DFT results

Al1 Ca2 Zn1 (space group #123)
functional: DFT-r2SCAN
Fermi-level DOS projected onto Ca 3d orbitals (per eV per Ca atom): 0.33
Fermi-level DOS projected onto Zn 3d orbitals (per eV per Zn atom): 0.005
Fermi-level DOS projected onto Al 3p orbitals (per eV per Al atom): 0.58

C17H13ClN2O (space group #2)
functional: r2SCAN+rVV10
electron effective mass for density of states calculations: 4.2 m₀
CB effective density of states at 300 K: 2.1e+20 per cm³
E_CB2 − E_CB1: 0.07 eV
hole mass: 6.2 m₀
hole DOS mass m_dh: 5.4 m₀
effective density of states at the valence band edge at 300 K: 3.2e+20 per cm³

Ag1 Br2 S1 Sb1 (space group #63)
functional: r2SCAN+rVV10
atomic volume: 25.5 Å³ per atom

Ag4 Mn3 O8 (space group #155)
functional: r2SCAN+U shifted to the HSE06 gap
calculated absorption onset relative to the band gap: 0.32 eV
direct absorption edge (α = 10 μm⁻¹): 2.84 eV
absorption coefficient at 589 nm from direct transitions: 0.38 per μm
limiting efficiency of a 0.5-micrometre-thick solar cell based on the direct absorption spectrum: 15.3 %

lead metaniobate (space group #146)
functional: DFT-r2SCAN
E_f: -2.60 eV per atom

As1 P1 Pt1 (space group #14)
functional: DFT-r2SCAN
arsenic electric field gradient (V_zz): 8.01 ×10²¹ V/m²
(V_xx − V_yy)/V_zz at the As site: 0.62
magnitude of the As quadrupole coupling constant: 60.2 MHz
highest-frequency As NQR line: 32.0 MHz
phosphorus electric field gradient (V_zz): 3.50 ×10²¹ V/m²
(V_xx − V_yy)/V_zz at the P site: 0.38

Ba2YAg3Bi4 (space group P-4m2)
functional: r2SCAN+rVV10
stiffness matrix element C11: 64.2 GPa
stiffness matrix element C12: 30.4 GPa
stiffness matrix element C13: 40.0 GPa
stiffness matrix element C33: 71.1 GPa
stiffness matrix element C44: 19.2 GPa
stiffness matrix element C66: 17.2 GPa

Hg3UF6 (space group P-31m)
functional: r2SCAN+rVV10
F 2p orbital occupancy per atom: 5.4
F 2p-band center vs. E_F (occupied states): -5.08 eV

Bi1 Hf1 Ti3 (space group #12)
functional: DFT-r2SCAN
Fermi-level DOS including spin-orbit effects: 0.49 per eV per atom

B2 Co3 Nb1 (space group #191)
functional: DFT-r2SCAN
average partial charge on niobium by Bader partitioning: 1.39 e
average partial charge on cobalt by Bader partitioning: -0.21 e
average partial charge on boron by Bader partitioning: -0.38 e

Ba2 Cu1 O6 W1 (space group #12)
functional: DFT-r2SCAN
net magnetization: 0.00 μB per atom

Cr1 F6 In1 (space group #12)
functional: r2SCAN+U+rVV10
shear modulus G: 30.6 GPa
elastic modulus (E): 78.1 GPa
Poisson coefficient: 0.28
theoretical density: 4.65 g/cm3
bulk modulus: 40.7 GPa
universal elastic anisotropy index: 11

Hf3IrZn2 (space group P-3m1)
functional: DFT-r2SCAN
shortest Hf–Zn distance: 2.82 Å
shortest Hf–Ir distance: 2.83 Å

NaCa2CeO4 (space group I4/mmm)
functional: r2SCAN+U
net magnetization: 0.00 μB per atom

Cd1 Cl3 F1 Rb2 (space group #71)
functional: r2SCAN+rVV10
mean Bader atomic volume of rubidium: 27.6 Å3
mean Bader atomic volume of cadmium: 14.8 Å3
mean Bader atomic volume of chlorine: 33.1 Å3
mean Bader atomic volume of fluorine: 16.8 Å3

Cr2 Li3 Pu1 S6 (space group #12)
functional: DFT-r2SCAN
m* of holes at 12° from the a-axis: 1.7 m₀
valence-band hole effective mass at an angle of 12° to the reciprocal axis c*: 2.7 m₀
m_h* along b: 4.3 m₀